Calculated properties

crystal, symmetry, system, functional, result
BiPdO3, C2/c, -, r2SCAN+U+rVV10, computed band gap 0.71 eV
In3 Rh2 Zr3 (10-10), P-62m, -, r2SCAN meta-GGA, work function 4.21 eV
Na2RuTaO6, P21/c, (011) surface, r2SCAN meta-GGA, surface energy 1.06 J/m²
SiAsS, P-1, -, r2SCAN+rVV10, bulk modulus 24 GPa